Simulation summary

adsorbate-free AlN(10-10), ordered monolayer of the alcohol C12H26O (R-OH → RO* + H*, R = dodecyl, H* on a surface anion) by BEEF-vdW on rev-vdW-DF2 geometries (remark: not checked against measurements; a small difference, which magnifies errors) => reaction energy per added molecule (on going from 2.59 to 3.24 per nm², negative if favourable) -4.0 eV, reaction energy per added molecule (on going from 3.24 to 4.32 per nm², negative if favourable) -3.2 eV
pristine (111) facet of Au, ordered monolayer of the thiol C11H24OS (R-SH → RS* + ½ H2, R = 11-hydroxyundecyl) by BEEF-vdW on rev-vdW-DF2 geometries (remark: not checked against measurements; without the metal adatoms that real thiolates bind; without the herringbone reconstruction; a small difference, which magnifies errors) => reaction energy per added molecule (on going from 3.92 to 4.58 per nm², negative if favourable) -0.8 eV, reaction energy per added molecule (on going from 4.58 to 5.49 per nm², negative if favourable) 0.2 eV
pristine (0001) facet of Co, ordered monolayer of the carboxylic acid C8H8O2 (R-COOH → RCOO* + ½ H2, R = benzyl) by rev-vdW-DF2 (remark: not checked against measurements; a small difference, which magnifies errors) => reaction energy per added molecule (on going from 3.17 to 3.81 per nm², negative if favourable) -1.8 eV, reaction energy per added molecule (on going from 3.81 to 4.76 per nm², negative if favourable) -1.0 eV
bare W(110), ordered monolayer of the phosphonic acid C11H26NO3P (R-PO(OH)2 → RPO3H* + ½ H2, R = 11-aminoundecyl) by r²SCAN+rVV10 on rev-vdW-DF2 geometries (remark: not checked against measurements; a small difference, which magnifies errors) => reaction energy per added molecule (on going from 3.54 to 4.04 per nm², negative if favourable) -3.9 eV, reaction energy per added molecule (on going from 4.04 to 4.72 per nm², negative if favourable) -5.4 eV
bare Re(0001), ordered monolayer of the thiol C18H38S (R-SH → RS* + ½ H2, R = octadecyl) by rev-vdW-DF2 (remark: not checked against measurements; a small difference, which magnifies errors) => reaction energy per added molecule (on going from 3.81 to 4.36 per nm², negative if favourable) -3.6 eV, reaction energy per added molecule (on going from 4.36 to 5.08 per nm², negative if favourable) -1.7 eV
pristine (111) facet of Pt, ordered monolayer of the carboxylic acid C12H24O2 (R-COOH → RCOO* + ½ H2, R = undecyl) by BEEF-vdW on rev-vdW-DF2 geometries (remark: not checked against measurements; a small difference, which magnifies errors) => reaction energy per added molecule (on going from 3.75 to 4.28 per nm², negative if favourable) 0.3 eV, reaction energy per added molecule (on going from 4.28 to 5.00 per nm², negative if favourable) 0.0 eV
unpassivated (10-10) face of wurtzite ZnO, ordered monolayer of the alcohol C10H5F17O (R-OH → RO* + H*, R = 1H,1H,2H,2H-perfluorodecyl, H* on a surface anion) by r²SCAN+rVV10 on rev-vdW-DF2 geometries (remark: not checked against measurements; a small difference, which magnifies errors; at one density or more, protons moved, so the layer isn't quite the equation's product) => reaction energy per added molecule (on going from 1.99 to 2.39 per nm², negative if favourable) -1.7 eV, reaction energy per added molecule (on going from 2.39 to 2.98 per nm², negative if favourable) -2.2 eV
clean (001) surface of monoclinic HfO<sub>2</sub>, ordered monolayer of the thiol C6H5F9S (R-SH → RS* + H*, R = 1H,1H,2H,2H-perfluorohexyl, H* on a surface anion) by optB88-vdW on rev-vdW-DF2 geometries (remark: not checked against measurements; the surface may rebuild to a lower form; a small difference, which magnifies errors) => reaction energy per added molecule (on going from 2.53 to 3.79 per nm², negative if favourable) -2.0 eV
bare α-Al2O3(1-102), ordered monolayer of the thiol C8H18S (R-SH → RS* + H*, R = octyl, H* on a surface anion) by BEEF-vdW on rev-vdW-DF2 geometries (remark: not checked against measurements; a small difference, which magnifies errors) => reaction energy per added molecule (on going from 2.74 to 4.11 per nm², negative if favourable) -1.5 eV
pristine (110) facet of Ta, ordered monolayer of the amine C18H39N (R-NH2 → RNH2*, R = octadecyl) by optB88-vdW on rev-vdW-DF2 geometries (remark: not checked against measurements; a small difference, which magnifies errors) => reaction energy per added molecule (on going from 3.72 to 4.35 per nm², negative if favourable) -1.7 eV, reaction energy per added molecule (on going from 4.35 to 5.21 per nm², negative if favourable) -3.3 eV
bare RuO2(110), ordered monolayer of the thiol C6H6S (R-SH → RS* + H*, R = phenyl, H* on a surface anion) by r²SCAN+rVV10 on rev-vdW-DF2 geometries (remark: not checked against measurements; r2SCAN+rVV10's magnetism here may be an artefact; a small difference, which magnifies errors; at one density or more, without spin, though the layer may be magnetic) => reaction energy per added molecule (on going from 2.55 to 3.40 per nm², negative if favourable) -1.4 eV, reaction energy per added molecule (on going from 3.40 to 5.10 per nm², negative if favourable) -1.7 eV
clean rutile SnO<sub>2</sub>(110), ordered monolayer of the sulfonic acid C12H26O3S (R-SO3H → RSO3* + H*, R = dodecyl, H* on a surface anion) by r²SCAN+rVV10 on rev-vdW-DF2 geometries (remark: not checked against measurements; sensitive to the slab's thickness; a small difference, which magnifies errors) => reaction energy per added molecule (on going from 2.33 to 3.11 per nm², negative if favourable) -3.0 eV